Calculated properties

Formula & Symmetry & Case & experiment & Theory & Remark & Result \\
\hline
NiYScSiO$_{6}$ & R3 & - & - & PET-OMat-S (machine-learned potential) & - & Hill shear modulus 77.02 GPa; VRH Young's modulus 199.6 GPa; frequency of the highest optical mode at Γ in the computed cell 726.7 1/cm; energy relative to the composition-weighted average of NiY$_{2}$SiO$_{6}$ and NiSc$_{2}$SiO$_{6}$ in their R$\bar{3}$ forms 9.209 meV atom⁻¹; Poisson's ratio (Hill) 0.296; polycrystalline longitudinal sound velocity 7.233 km s⁻¹ \\
V$_{2}$Se$_{5}$ & P2$_{1}$/m & - & - & rVV10 & - & lowest zone-center optical phonon frequency (negative if imaginary) -68.58 1/cm \\
B$_{2}$NP & P3m1 & +2% biaxial strain in the (10-10) plane & - & optB88-vdW & - & theoretical bandgap energy 0.55 eV \\
Mg$_{5}$ZnO$_{6}$ & P$\bar{6}$m2 & +1% biaxial strain in the (11-20) plane & - & GGA-PBEsol & - & lowest zone-center optical phonon frequency (negative if imaginary) 113.8 1/cm; directionally averaged lattice thermal conductivity κ$_{L}$ at room temperature 26.00 W m⁻¹ K⁻¹; phonon thermal conductivity perpendicular to the c-axis at room temperature 25.95 W m⁻¹ K⁻¹; lattice thermal conductivity κ$_{L}$ along c at room temperature 26.12 W m⁻¹ K⁻¹; orientation-averaged phonon thermal conductivity at room temperature for isotopically pure material 26.99 W m⁻¹ K⁻¹ \\
Mn$_{3}$PtC & P$\bar{4}$m2 & - & - & PBEsol+SOC & - & net magnetization 0.00 μ_B/atom \\
Ru2ZrN & Cmmm & - & - & GGA-PBEsol & - & lowest zone-center optical phonon frequency (negative if imaginary) 145.9 1/cm \\
Mg2Ge & Pnma & - & Mg2Ge (Fm-3m): Debye temperature 363 K & r²SCAN & - & aggregate shear-wave velocity V$_{S}$ 2.946 km s⁻¹; Θ$_{D}$ (elastic) 361.2 K \\
YScCu6 & P4/mmm & - & - & optB88-vdW & - & enthalpy of formation -0.16 eV per atom \\
In$_{2}$GaN$_{3}$ & P$\bar{3}$m1 & +1.5% uniaxial strain along [0001] & - & HSE & - & theoretical lowest direct band-gap energy E$_{dir}$ 1.529 eV \\
Al$_{4}$AsSb$_{3}$ & P3m1 & - & - & PET-OMAD-S (machine-learned potential) & - & compression modulus 54 GPa \\
Cs$_{2}$SrSn$_{2}$Se$_{2}$S$_{2}$ & C2/m & - & - & PET-MAD-S 1.6 (machine-learned potential) & - & Θ$_{D}$ (elastic) 159.8 K \\
PtHgS$_{2}$ & P3m1 & - & - & vdW-DF-cx & doubtful: it relaxed to a cell whose proportions differ from the given one's by over 8% & CBM effective mass 0.29 m₀ \\